K2TaNbO6 in R3m, 1 + 1 superlattice by MS0 (remark: doubtful) => m_h* (harmonic average over directions) 1.747 m_0